Relaxed structures from a DFT study of an O vacancy holding one H in amorphous In-Ga-Mg oxide (In:Ga:Mg = 1:1:1)

They can include metastable forms and reference structures, such as a clean host or a free molecule. Learned potentials proposed many of the starting structures, and made any amorphous part.

A periodic cell (Ga22HIn22Mg22O87, charge -1), relaxed in HSE06:
154
Lattice="12.4633 0 0 0 12.4633 0 0 0 12.4633" pbc="T T T"
Ga 2.917 4.305 0.001
Mg 9.152 3.799 0.228
O 10.72 9.784 0.222
O 6.446 11.336 0.18
O 8.619 0.83 0.643
Ga 11.752 0.865 0.865
Mg 6.654 9.524 0.918
O 4.537 9.589 0.886
O 0.628 11.716 0.878
O 10.767 2.597 1.143
O 0.225 5.351 1.106
Mg 8.404 7.205 1.109
O 0.415 8.154 1.276
O 0.774 1.821 1.409
Mg 1.977 6.281 1.682
O 3.381 12.186 1.745
O 5.874 1.563 1.798
O 2.725 4.395 1.805
O 6.077 4.852 1.786
In 7.197 12.31 1.942
Ga 1.714 0.421 2.135
O 3.742 7.343 2.065
Mg 9.944 9.758 2.067
In 0.582 10.052 2.078
Ga 9.426 1.613 2.165
In 12.42 3.608 2.183
O 6.873 7.976 2.195
O 10.708 0.172 2.283
O 8.626 3.381 2.294
Mg 11.731 6.745 2.272
O 9.897 7.75 2.259
O 8.066 10.383 2.255
Ga 3.992 9.148 2.58
In 5.515 6.499 2.809
In 6.619 3.169 2.928
O 11.072 4.979 3.178
In 4.405 0.822 3.272
O 2.306 9.489 3.258
O 11.387 10.092 3.364
O 8.257 0.954 3.476
O 2.476 1.597 3.52
O 1.086 6.588 3.502
Mg 2.854 3.709 3.597
O 0.836 11.924 3.568
In 7.162 9.381 3.835
O 5.889 11.995 3.773
Ga 11.406 12.012 3.881
O 4.8 2.817 3.955
O 0.811 3.657 4.137
In 9.366 4.23 4.081
O 8.355 6.041 4.094
Ga 9.581 7.337 4.059
O 5.089 9.293 4.067
Ga 1.879 7.943 4.387
O 11.536 1.286 4.745
O 11.247 7.287 4.737
O 5.669 6.585 4.794
O 8.951 8.908 4.889
Mg 1.808 10.867 4.859
O 7.498 3.56 4.978
In 12.25 5.393 4.969
Mg 7.241 0.35 5.088
In 1.025 1.769 5.058
Mg 11.48 9.16 5.264
O 3.16 4.481 5.43
Mg 7.001 5.454 5.419
O 0.97 9.215 5.438
Mg 5.153 10.799 5.41
O 3.446 11.692 5.388
O 10.473 11.41 5.469
O 3.072 7.529 5.648
O 7.276 10.822 5.608
O 10.425 4.458 5.899
In 4.336 2.889 5.989
Mg 4.939 7.887 5.992
Ga 9.023 10.45 5.987
Mg 10.292 0.889 6.155
O 5.707 1.158 6.377
O 2.546 1.861 6.512
O 8.417 0.937 6.64
O 0.969 12.062 6.666
O 0.662 5.775 6.833
Ga 2.774 0.045 6.869
In 2.857 5.824 6.91
In 7.321 2.717 6.988
O 5.246 9.563 6.994
O 7.843 5.805 7.082
O 5.581 3.956 7.235
O 11.583 8.967 7.299
Ga 9.456 5.005 7.365
In 1.174 8.817 7.485
O 9.049 10.409 7.832
O 5.171 6.946 7.91
Mg 6.882 10.067 7.947
O 10.857 0.921 7.99
Ga 5.643 0.57 8.164
Ga 12.387 12.404 8.217
O 8.872 3.473 8.267
O 2.494 7.426 8.253
O 3.905 12.388 8.324
Ga 12.232 5.398 8.391
Mg 8.826 0.067 8.531
O 10.479 5.945 8.544
Ga 6.654 6.051 8.472
O 2.381 10.082 8.558
O 12.232 3.567 8.73
Mg 4.357 8.727 8.652
Ga 10.655 9.72 8.66
O 6.875 11.86 8.755
O 2.981 4.705 8.885
O 6.26 2.071 9.031
O 1.14 0.895 9.246
Mg 10.522 2.597 9.18
In 4.775 3.62 9.339
O 11.788 11.052 9.313
In 1.585 3.027 9.489
O 7.849 6.99 9.621
O 6.255 9.368 9.739
Ga 2.832 0.344 9.797
O 6.464 4.741 9.799
O 3.402 2.092 9.89
O 0.48 6.082 9.947
O 9.054 1.47 10.029
Mg 7.764 3.007 9.974
In 2.494 6.498 10.1
O 10.129 8.702 10.075
Ga 2.243 9.799 10.356
In 9.61 6.287 10.513
O 3.45 8.437 10.623
Mg 6.707 11.143 10.628
H 4.694 11.143 10.675
Ga 6.851 7.995 10.76
O 8.733 11.294 10.79
O 10.327 4.193 10.986
O 2.328 11.563 11.059
O 0.637 9.425 11.156
Mg 0.084 11.373 11.289
Ga 9.402 9.711 11.4
Ga 9.391 0.436 11.494
O 1.442 3.733 11.459
In 12.182 4.99 11.604
O 11.228 0.353 11.665
O 4.56 3.876 11.71
O 7.334 3.137 11.9
O 11.052 6.849 11.912
O 5.748 7.05 11.866
In 5.554 1.878 12.125
In 6.384 5.043 12.08
O 2.777 6.194 12.136
Ga 11.945 8.407 12.127
O 7.995 8.707 12.12
O 8.425 5.708 12.356
Mg 4.038 7.773 12.437
In 4.313 11.618 12.413

A periodic cell (Ga22HIn22Mg22O87, charge +1), relaxed in r2SCAN:
154
Lattice="12.4633 0 0 0 12.4633 0 0 0 12.4633" pbc="T T T"
Ga 2.915 4.277 0.006
O 10.791 9.844 0.126
O 6.391 11.308 0.06
Mg 9.178 3.8 0.221
In 4.314 11.685 0.19
O 8.544 0.823 0.634
Ga 11.777 0.876 0.832
O 0.635 11.734 0.792
Mg 6.633 9.497 0.886
O 4.53 9.607 0.917
O 10.765 2.594 1.122
O 0.26 5.33 1.083
Mg 8.395 7.175 1.112
O 0.442 8.147 1.278
O 0.794 1.845 1.4
O 6.036 4.788 1.738
Mg 1.986 6.269 1.691
O 5.824 1.485 1.806
O 2.746 4.374 1.807
O 3.329 12.145 1.939
O 3.736 7.33 2.046
Mg 9.949 9.792 2.009
In 7.185 12.284 1.977
Ga 9.422 1.603 2.146
In 0.602 10.083 2.051
O 10.692 0.152 2.231
Ga 1.686 0.474 2.211
In 12.404 3.61 2.204
Mg 11.73 6.747 2.236
O 9.903 7.785 2.209
O 6.842 7.956 2.172
O 8.035 10.366 2.2
O 8.609 3.368 2.257
Ga 3.983 9.117 2.608
In 5.503 6.444 2.786
In 6.609 3.116 2.921
O 11.062 5.011 3.14
O 2.303 9.494 3.268
O 11.371 10.096 3.325
In 4.356 0.763 3.464
O 8.255 0.956 3.482
O 1.082 6.59 3.5
O 0.803 11.9 3.533
O 2.42 1.623 3.627
Mg 2.84 3.706 3.611
In 7.141 9.352 3.816
O 5.918 11.941 3.793
Ga 11.379 12.008 3.853
O 4.794 2.792 3.971
In 9.372 4.23 4.043
O 8.349 6.056 4.017
Ga 9.587 7.354 4.014
O 5.067 9.262 4.112
O 0.793 3.697 4.168
Ga 1.832 7.966 4.394
O 11.501 1.295 4.704
O 11.244 7.321 4.718
O 5.636 6.555 4.778
Mg 1.823 10.896 4.828
O 7.503 3.577 4.947
O 8.932 8.912 4.86
In 12.241 5.437 4.97
Mg 7.264 0.317 5.104
In 0.959 1.846 5.159
Mg 11.468 9.204 5.241
O 3.476 11.8 5.315
O 3.17 4.521 5.421
Mg 7.03 5.484 5.38
O 0.962 9.272 5.449
Mg 5.149 10.781 5.433
O 10.475 11.387 5.47
O 3.041 7.574 5.654
O 7.244 10.795 5.687
O 10.437 4.463 5.875
Mg 4.917 7.906 5.931
In 4.353 2.954 6.009
Ga 9.014 10.425 5.989
Mg 10.309 0.873 6.158
O 5.727 1.201 6.37
O 8.432 0.913 6.649
O 2.53 1.966 6.639
O 0.975 12.125 6.644
Ga 2.781 0.131 6.813
O 0.677 5.826 6.844
In 7.381 2.728 6.926
In 2.862 5.877 6.901
O 7.875 5.836 7.046
O 5.179 9.546 7.022
O 5.653 3.987 7.243
Ga 9.478 5.017 7.343
O 11.564 8.967 7.277
In 1.163 8.879 7.503
O 9.015 10.376 7.841
O 5.15 6.882 7.899
Mg 6.855 10.089 7.895
O 10.879 0.899 8.001
Ga 5.675 0.614 8.153
Ga 12.373 12.325 8.246
O 3.936 12.4 8.249
O 8.879 3.482 8.251
O 2.523 7.512 8.281
Ga 12.237 5.4 8.38
Ga 6.694 6.063 8.439
Mg 8.868 0.03 8.535
O 10.488 5.957 8.534
Ga 10.605 9.657 8.64
O 12.221 3.547 8.668
Mg 4.435 8.621 8.678
O 2.147 10.304 8.684
O 6.869 11.871 8.757
O 2.969 4.627 8.861
O 6.181 2.084 9.129
Mg 10.515 2.592 9.195
O 1.153 0.787 9.306
In 4.825 3.705 9.288
In 1.551 2.951 9.415
O 11.666 11.02 9.352
O 7.844 7.06 9.572
Ga 2.786 0.049 9.686
O 6.525 4.776 9.812
O 6.18 9.408 9.767
Mg 7.775 3.029 9.948
O 9.009 1.46 10.006
O 3.392 1.907 9.98
O 0.485 6.06 9.95
In 2.501 6.46 10.092
O 10.139 8.622 10.073
Ga 2.264 9.716 10.418
In 9.609 6.303 10.493
O 3.494 8.38 10.611
Mg 6.813 11.13 10.591
Ga 6.828 7.999 10.748
O 8.782 11.274 10.761
H 3.516 2.148 10.913
O 10.327 4.151 10.944
O 2.972 11.353 11.067
O 0.659 9.428 11.199
O 1.484 3.662 11.401
Ga 9.401 9.662 11.368
Mg 12.138 11.167 11.393
Ga 9.346 0.459 11.491
O 11.175 0.398 11.645
O 4.524 3.751 11.632
In 12.188 4.929 11.593
O 7.352 3.117 11.892
O 11.053 6.809 11.94
O 5.75 7.043 11.871
In 5.708 1.813 12.149
In 6.382 5.028 12.066
O 2.805 6.151 12.127
Ga 11.983 8.34 12.13
O 7.997 8.695 12.108
O 8.428 5.695 12.323
Mg 4.037 7.751 12.456

A periodic cell (Ga22HIn22Mg22O87, charge +1), relaxed in HSE06:
154
Lattice="12.4633 0 0 0 12.4633 0 0 0 12.4633" pbc="T T T"
Ga 2.92 4.287 0.01
O 10.78 9.845 0.124
O 6.388 11.308 0.069
Mg 9.175 3.81 0.219
In 4.323 11.68 0.181
O 8.551 0.817 0.637
Ga 11.766 0.88 0.847
O 0.628 11.73 0.814
Mg 6.634 9.504 0.889
O 4.524 9.604 0.904
O 10.756 2.601 1.131
O 0.253 5.339 1.09
Mg 8.391 7.187 1.106
O 0.424 8.165 1.29
O 0.775 1.842 1.419
O 6.045 4.807 1.742
Mg 1.989 6.26 1.7
O 5.841 1.499 1.8
O 2.755 4.385 1.807
O 3.335 12.173 1.908
O 3.745 7.326 2.038
Mg 9.947 9.787 2.013
In 7.187 12.289 1.979
Ga 9.412 1.607 2.147
In 0.599 10.084 2.066
Ga 1.682 0.466 2.204
In 12.391 3.617 2.192
O 9.9 7.785 2.206
O 6.846 7.963 2.168
O 8.033 10.373 2.206
O 10.702 0.179 2.261
O 8.602 3.369 2.266
Mg 11.74 6.758 2.256
Ga 3.984 9.113 2.592
In 5.512 6.459 2.783
In 6.602 3.132 2.912
O 11.055 5.011 3.14
O 2.305 9.482 3.259
O 11.372 10.101 3.325
In 4.363 0.778 3.426
O 8.249 0.953 3.476
O 1.081 6.59 3.501
O 0.816 11.889 3.539
O 2.431 1.619 3.607
Mg 2.838 3.705 3.6
In 7.139 9.357 3.808
O 5.905 11.961 3.784
Ga 11.392 12.008 3.866
O 4.798 2.788 3.964
In 9.355 4.253 4.031
O 8.353 6.071 4.023
Ga 9.586 7.368 4.01
O 0.782 3.698 4.144
O 5.076 9.272 4.082
Ga 1.847 7.957 4.389
O 11.244 7.325 4.706
O 11.543 1.268 4.754
O 5.65 6.567 4.767
Mg 1.833 10.88 4.829
O 7.495 3.593 4.936
O 8.913 8.909 4.855
In 12.219 5.43 4.955
Mg 7.261 0.314 5.097
In 0.985 1.863 5.132
Mg 11.487 9.199 5.246
O 3.471 11.771 5.338
O 3.159 4.487 5.425
Mg 7.033 5.498 5.379
Mg 5.146 10.772 5.42
O 0.98 9.252 5.451
O 10.466 11.377 5.462
O 3.055 7.531 5.635
O 7.245 10.799 5.659
O 10.41 4.474 5.859
In 4.347 2.926 5.994
Mg 4.921 7.877 5.96
Ga 9.006 10.421 5.981
Mg 10.32 0.846 6.173
O 5.738 1.201 6.378
O 8.438 0.922 6.638
O 2.533 1.924 6.588
O 0.983 12.065 6.705
Ga 2.772 0.097 6.831
O 0.643 5.76 6.828
In 7.378 2.729 6.896
In 2.801 5.847 6.874
O 5.188 9.543 7.01
O 7.864 5.831 7.053
O 5.638 3.95 7.229
Ga 9.465 5.011 7.339
O 11.578 8.974 7.282
In 1.167 8.885 7.505
O 9.018 10.382 7.83
O 5.173 6.91 7.917
Mg 6.843 10.092 7.907
O 10.876 0.881 8.015
Ga 5.674 0.621 8.158
O 8.863 3.47 8.234
O 2.489 7.458 8.251
Ga 12.386 12.333 8.272
O 3.928 12.435 8.275
Ga 12.222 5.368 8.381
Mg 8.854 0.04 8.527
O 10.478 5.928 8.54
Ga 6.704 6.086 8.453
Ga 10.611 9.672 8.635
O 12.214 3.521 8.681
Mg 4.402 8.64 8.662
O 2.234 10.213 8.666
O 6.866 11.875 8.757
O 2.966 4.613 8.867
O 6.159 2.083 9.149
Mg 10.501 2.577 9.172
O 1.171 0.802 9.326
In 4.829 3.719 9.258
O 11.694 11.012 9.361
In 1.532 2.971 9.471
O 7.853 7.054 9.598
Ga 2.82 0.121 9.735
O 6.512 4.781 9.804
O 6.181 9.416 9.775
Mg 7.759 3.024 9.938
O 0.498 6.016 9.938
O 9.008 1.464 10.008
O 3.384 1.956 10.006
In 2.5 6.453 10.076
O 10.128 8.643 10.06
Ga 2.272 9.722 10.421
In 9.613 6.297 10.5
O 3.478 8.361 10.6
Mg 6.817 11.135 10.595
Ga 6.825 8.007 10.751
O 8.779 11.281 10.77
H 3.57 2.234 10.917
O 10.334 4.18 10.966
O 2.981 11.362 11.06
O 0.673 9.443 11.218
O 1.468 3.669 11.437
Ga 9.396 9.666 11.363
Mg 12.135 11.167 11.408
Ga 9.348 0.461 11.491
O 4.523 3.74 11.645
In 12.188 4.951 11.603
O 11.172 0.391 11.665
O 7.35 3.126 11.884
O 11.072 6.83 11.904
O 5.753 7.034 11.862
In 5.715 1.813 12.144
In 6.388 5.028 12.065
O 2.801 6.149 12.11
Ga 11.984 8.36 12.141
O 7.992 8.706 12.105
O 8.425 5.703 12.33
Mg 4.04 7.738 12.441

A periodic cell (Ga22HIn22Mg22O87, charge +1), relaxed in r2SCAN:
154
Lattice="12.4633 0 0 0 12.4633 0 0 0 12.4633" pbc="T T T"
Ga 2.857 4.275 0.008
O 6.368 11.31 0.046
O 10.787 9.855 0.1
In 4.286 11.671 0.173
Mg 9.144 3.843 0.303
O 8.541 0.834 0.637
Ga 11.756 0.915 0.819
O 0.617 11.754 0.79
Mg 6.618 9.503 0.876
O 4.521 9.608 0.916
O 10.756 2.628 1.117
O 0.204 5.365 1.058
Mg 8.389 7.21 1.105
O 0.434 8.156 1.284
O 0.784 1.854 1.391
Mg 1.961 6.282 1.669
O 5.778 1.501 1.806
O 2.649 4.35 1.817
O 6.028 4.785 1.802
O 3.314 12.132 1.93
In 7.152 12.306 1.937
Mg 9.945 9.812 1.981
In 0.607 10.096 2.042
Ga 9.414 1.618 2.146
O 3.727 7.333 2.052
O 10.687 0.183 2.231
Ga 1.676 0.478 2.193
In 12.46 3.639 2.195
O 9.896 7.807 2.191
O 6.842 7.977 2.177
O 8.033 10.393 2.171
O 8.6 3.381 2.282
Mg 11.727 6.766 2.276
Ga 3.979 9.121 2.606
In 5.499 6.47 2.8
In 6.605 3.094 2.961
O 11.082 4.995 3.15
O 2.3 9.497 3.261
O 11.361 10.117 3.297
In 4.342 0.748 3.468
O 8.206 0.984 3.458
O 1.096 6.572 3.492
O 0.803 11.908 3.535
O 2.421 1.623 3.602
Mg 2.847 3.71 3.636
In 7.138 9.41 3.798
O 5.908 11.914 3.769
Ga 11.378 12.017 3.842
O 4.796 2.768 4.017
O 8.366 6.053 4.002
Ga 9.579 7.369 3.99
In 9.395 4.226 4.056
O 5.066 9.238 4.113
O 0.804 3.687 4.192
Ga 1.84 7.955 4.379
O 11.257 7.328 4.645
O 11.497 1.287 4.717
O 5.616 6.513 4.795
Mg 1.808 10.883 4.833
O 8.919 8.91 4.85
O 7.515 3.578 4.984
In 12.261 5.439 4.976
Mg 7.272 0.31 5.09
In 0.971 1.812 5.151
Mg 11.452 9.21 5.206
Mg 7.065 5.5 5.347
O 3.46 11.768 5.345
O 0.936 9.251 5.411
Mg 5.136 10.763 5.431
O 3.184 4.501 5.466
O 10.475 11.366 5.459
O 3.02 7.574 5.673
O 7.246 10.798 5.668
O 10.452 4.491 5.881
Mg 4.909 7.894 5.915
Ga 9.011 10.416 5.983
In 4.332 2.908 6.057
Mg 10.344 0.826 6.186
O 5.752 1.152 6.339
O 2.53 1.893 6.617
O 8.457 0.891 6.657
O 0.939 12.112 6.653
Ga 2.746 0.056 6.871
O 0.678 5.87 6.856
In 2.907 5.862 6.947
In 7.421 2.714 6.955
O 5.197 9.524 7.014
O 7.835 5.763 7.06
O 11.53 8.928 7.24
Ga 9.488 5.035 7.343
O 5.608 3.798 7.411
In 1.136 8.759 7.443
O 9.014 10.358 7.833
O 5.127 6.852 7.865
Mg 6.867 10.03 7.909
Ga 5.661 0.489 8.049
O 10.9 0.85 8.039
O 8.94 3.483 8.245
O 2.532 7.49 8.292
O 3.949 12.309 8.27
Ga 12.429 12.289 8.3
Ga 12.242 5.405 8.388
Ga 6.643 6.017 8.44
O 10.488 5.982 8.529
Mg 8.91 12.429 8.54
Ga 10.617 9.636 8.617
O 2.083 10.221 8.57
O 12.242 3.559 8.722
Mg 4.389 8.609 8.657
O 6.88 11.832 8.756
O 2.973 4.713 8.912
O 6.383 1.934 9.111
Mg 10.557 2.533 9.139
O 1.19 0.77 9.361
In 1.607 2.967 9.45
In 4.778 3.669 9.435
O 11.643 10.997 9.371
H 7.045 1.433 9.635
O 7.795 7.042 9.554
Ga 2.933 0.307 9.782
O 3.475 2.066 9.808
O 6.524 4.74 9.828
O 6.162 9.389 9.759
O 8.922 1.472 9.996
O 0.435 6.099 9.967
O 10.087 8.621 10.043
Mg 8.065 3.345 10.086
In 2.459 6.49 10.122
Ga 2.246 9.784 10.33
In 9.591 6.384 10.468
O 3.459 8.423 10.605
Mg 6.796 11.09 10.594
Ga 6.801 7.988 10.748
O 8.77 11.291 10.742
O 10.174 4.156 10.914
O 3.004 11.402 10.993
O 0.685 9.463 11.221
O 1.413 3.696 11.422
Ga 9.397 9.679 11.35
Mg 12.142 11.191 11.399
Ga 9.319 0.477 11.49
O 11.151 0.425 11.63
In 12.109 4.931 11.574
O 4.531 3.843 11.721
O 7.319 3.136 11.924
O 11.026 6.841 11.921
O 5.723 7.058 11.887
In 6.354 5.049 12.138
Ga 12.002 8.351 12.123
O 7.983 8.713 12.085
In 5.566 1.882 12.16
O 2.774 6.168 12.153
O 8.4 5.725 12.336
Mg 4.001 7.777 12.445

A periodic cell (Ga22HIn22Mg22O87, charge +1), relaxed in HSE06:
154
Lattice="12.4633 0 0 0 12.4633 0 0 0 12.4633" pbc="T T T"
Ga 2.869 4.287 0.01
O 10.784 9.856 0.097
O 6.372 11.313 0.058
In 4.304 11.676 0.171
Mg 9.141 3.839 0.272
O 8.554 0.83 0.64
Ga 11.749 0.913 0.838
O 0.615 11.745 0.811
Mg 6.624 9.51 0.878
O 4.519 9.608 0.902
O 10.751 2.629 1.127
O 0.209 5.367 1.064
Mg 8.392 7.216 1.099
O 0.425 8.175 1.28
O 0.768 1.85 1.412
Mg 1.97 6.274 1.677
O 5.798 1.521 1.8
O 2.678 4.368 1.815
O 6.043 4.807 1.802
O 3.323 12.159 1.906
In 7.16 12.315 1.937
O 3.74 7.329 2.045
Mg 9.948 9.809 1.988
Ga 9.407 1.624 2.146
In 0.603 10.093 2.056
Ga 1.676 0.473 2.189
In 12.438 3.645 2.181
O 9.903 7.808 2.191
O 6.852 7.983 2.171
O 8.036 10.401 2.178
O 10.699 0.208 2.267
O 8.596 3.384 2.28
Mg 11.737 6.771 2.261
Ga 3.982 9.119 2.589
In 5.513 6.487 2.794
In 6.6 3.116 2.949
O 11.073 5.008 3.145
O 2.302 9.482 3.251
O 11.368 10.119 3.305
In 4.355 0.772 3.428
O 8.205 0.988 3.452
O 1.082 6.587 3.488
O 0.819 11.899 3.541
O 2.434 1.626 3.583
Mg 2.851 3.717 3.622
In 7.14 9.411 3.789
O 5.898 11.94 3.752
Ga 11.396 12.016 3.861
O 4.803 2.77 4.011
In 9.374 4.256 4.032
O 8.375 6.078 4.002
Ga 9.59 7.389 3.99
O 5.077 9.255 4.08
O 0.794 3.701 4.154
Ga 1.853 7.946 4.383
O 11.251 7.337 4.677
O 11.548 1.261 4.773
O 5.641 6.539 4.779
O 8.903 8.911 4.847
Mg 1.837 10.861 4.811
O 7.502 3.604 4.966
In 12.23 5.437 4.959
Mg 7.269 0.31 5.073
In 0.995 1.855 5.115
Mg 11.483 9.211 5.228
Mg 7.077 5.527 5.341
O 0.97 9.242 5.427
Mg 5.14 10.76 5.411
O 3.46 11.745 5.354
O 3.176 4.472 5.465
O 10.467 11.366 5.455
O 3.044 7.526 5.647
O 7.25 10.808 5.63
O 10.409 4.496 5.861
Mg 4.917 7.867 5.946
In 4.32 2.885 6.041
Ga 9.003 10.418 5.973
Mg 10.349 0.817 6.198
O 5.763 1.148 6.33
O 8.457 0.909 6.64
O 2.519 1.857 6.57
O 0.958 12.014 6.749
O 0.645 5.753 6.834
Ga 2.74 0.03 6.87
In 7.411 2.721 6.91
In 2.829 5.836 6.92
O 5.207 9.531 6.996
O 7.811 5.758 7.07
Ga 9.464 5.028 7.338
O 11.566 8.961 7.262
O 5.582 3.731 7.414
In 1.155 8.846 7.474
O 9.016 10.37 7.821
O 5.128 6.891 7.884
Mg 6.848 10.03 7.935
Ga 5.665 0.5 8.038
O 10.881 0.85 8.055
O 8.905 3.474 8.234
O 2.462 7.444 8.257
Ga 12.418 12.321 8.329
O 3.947 12.361 8.272
Ga 12.227 5.364 8.39
O 10.477 5.946 8.532
Ga 6.634 6.049 8.455
Mg 8.891 12.455 8.526
Mg 4.291 8.661 8.613
Ga 10.615 9.659 8.62
O 2.32 10.114 8.592
O 12.234 3.524 8.743
O 6.877 11.843 8.758
O 2.952 4.707 8.911
O 6.374 1.92 9.145
Mg 10.526 2.546 9.154
O 1.192 0.771 9.396
In 4.745 3.681 9.423
O 11.684 10.988 9.377
In 1.583 2.967 9.504
O 7.799 7.026 9.584
H 6.979 1.368 9.671
Ga 2.943 0.323 9.794
O 3.455 2.087 9.831
O 6.483 4.742 9.81
O 6.172 9.407 9.776
O 8.93 1.474 10.007
Mg 7.954 3.285 10.029
O 0.442 6.059 9.955
O 10.077 8.635 10.03
In 2.453 6.484 10.104
Ga 2.286 9.78 10.38
In 9.598 6.361 10.476
O 3.457 8.382 10.609
Mg 6.807 11.097 10.604
Ga 6.797 7.997 10.749
O 8.774 11.293 10.754
O 10.219 4.184 10.939
O 3.018 11.414 11.006
O 0.697 9.474 11.215
Ga 9.395 9.676 11.348
Mg 12.147 11.194 11.411
Ga 9.327 0.475 11.491
O 1.41 3.696 11.456
In 12.124 4.95 11.583
O 11.153 0.415 11.653
O 4.538 3.846 11.728
O 7.308 3.141 11.903
O 11.045 6.86 11.894
O 5.738 7.05 11.888
In 6.364 5.05 12.133
O 2.766 6.166 12.138
Ga 12.004 8.371 12.123
O 7.983 8.719 12.086
In 5.551 1.895 12.161
O 8.405 5.726 12.339
Mg 4.014 7.752 12.439

A periodic cell (Ga22HIn22Mg22O87, charge +1), relaxed in r2SCAN:
154
Lattice="12.4633 0 0 0 12.4633 0 0 0 12.4633" pbc="T T T"
O 10.776 9.866 0.045
Ga 2.93 4.168 0.063
Mg 9.205 3.787 0.185
In 3.799 11.24 0.207
O 8.427 0.781 0.64
H 2.496 9.913 0.711
Ga 11.733 0.88 0.805
O 0.578 11.826 0.754
Mg 6.83 9.26 0.949
O 10.711 2.584 1.092
O 0.245 5.387 1.117
Mg 8.597 7.111 1.051
O 4.997 9.756 1.125
O 0.451 8.15 1.249
O 0.719 1.905 1.406
O 5.783 1.508 1.712
O 6.059 4.781 1.746
Mg 2.029 6.256 1.671
O 3.32 12.425 1.792
O 2.727 4.352 1.859
Mg 10.04 9.875 1.938
In 0.823 10.1 1.944
O 3.826 7.398 1.987
In 7.09 12.325 2.045
Ga 9.376 1.606 2.117
O 8.004 10.426 2.084
O 10.63 0.145 2.216
Ga 1.653 0.58 2.209
In 12.41 3.649 2.23
O 9.981 7.849 2.185
O 8.609 3.39 2.261
O 7.065 7.855 2.256
Mg 11.83 6.828 2.355
Ga 4.107 9.137 2.638
In 5.573 6.457 2.758
In 6.61 3.102 2.905
O 11.09 5.023 3.169
O 11.495 10.123 3.222
O 2.453 9.521 3.332
In 4.307 0.8 3.443
O 8.167 1.024 3.47
O 1.205 6.585 3.501
O 0.884 11.91 3.498
O 2.407 1.684 3.644
Mg 2.839 3.747 3.683
In 7.24 9.386 3.803
O 5.859 11.98 3.801
Ga 11.455 12 3.781
O 4.838 2.772 4.016
In 9.401 4.231 4.042
Ga 9.641 7.379 3.962
O 8.423 6.081 4.054
O 5.188 9.201 4.149
O 0.8 3.722 4.233
Ga 1.918 7.981 4.392
O 11.553 1.298 4.635
O 11.338 7.336 4.582
O 5.571 6.451 4.759
O 9.049 8.952 4.817
O 7.503 3.617 4.927
Mg 1.824 10.903 4.868
In 12.28 5.456 5.017
Mg 7.245 0.335 5.115
Mg 11.486 9.233 5.148
In 0.986 1.846 5.211
Mg 7.077 5.532 5.332
O 0.956 9.251 5.385
Mg 5.177 10.753 5.449
O 10.536 11.39 5.409
O 3.503 11.773 5.354
O 3.208 4.495 5.506
O 7.313 10.812 5.556
O 3.024 7.616 5.774
O 10.438 4.477 5.893
Mg 4.952 7.873 5.902
Ga 9.069 10.462 5.962
Mg 10.367 0.876 6.089
In 4.381 2.911 6.071
O 5.788 1.209 6.464
O 8.489 0.943 6.567
O 2.581 1.909 6.638
O 0.978 12.145 6.617
In 7.44 2.754 6.849
Ga 2.798 0.073 6.871
O 0.685 5.964 6.887
In 3.011 5.837 7.005
O 5.275 9.497 7.003
O 7.801 5.717 7.071
O 11.557 8.913 7.203
Ga 9.462 5.005 7.359
In 1.159 8.579 7.368
O 5.649 3.786 7.464
O 5.088 6.812 7.812
O 9.043 10.401 7.801
O 10.88 0.927 7.949
Mg 6.9 10.026 7.946
Ga 5.669 0.642 8.248
Ga 12.371 12.349 8.212
O 8.863 3.457 8.27
O 3.95 12.363 8.313
Mg 8.889 0.071 8.433
Ga 12.252 5.411 8.408
Ga 6.573 5.932 8.443
O 2.539 7.374 8.367
O 10.481 5.959 8.521
O 2.289 9.991 8.451
Mg 4.263 8.664 8.585
Ga 10.649 9.639 8.574
O 6.919 11.867 8.644
O 12.251 3.564 8.673
O 2.969 4.614 8.95
Mg 10.536 2.591 9.211
O 1.122 0.797 9.281
O 11.641 11.039 9.3
In 1.548 2.951 9.532
In 4.715 3.529 9.492
O 7.746 6.985 9.536
O 6.077 1.871 9.593
Ga 2.835 0.289 9.761
O 6.157 9.433 9.798
Mg 7.757 3 9.947
O 6.416 4.713 9.869
O 8.998 1.416 9.974
O 0.442 6.093 9.998
O 10.026 8.64 9.969
O 3.34 1.996 10.106
In 2.478 6.406 10.175
Ga 2.155 9.683 10.247
In 9.572 6.316 10.442
Mg 6.613 11.253 10.486
Ga 6.804 7.992 10.719
O 3.435 8.412 10.663
O 10.336 4.141 10.915
O 2.716 11.365 10.908
O 8.533 11.248 10.961
O 0.556 9.395 11.056
Ga 9.374 9.67 11.309
Mg 12.149 11.194 11.349
Ga 9.262 0.43 11.49
O 1.432 3.72 11.488
O 11.086 0.378 11.631
In 12.142 4.973 11.639
O 4.606 3.639 11.821
O 7.418 3.104 11.894
O 10.962 6.853 11.927
O 5.782 7.073 11.932
O 5.54 12.18 11.851
In 5.795 1.797 12.069
In 6.395 5.016 12.089
Ga 11.967 8.347 12.124
O 8.051 8.607 12.069
O 2.897 6.067 12.17
O 8.44 5.653 12.283
Mg 4.03 7.718 12.428
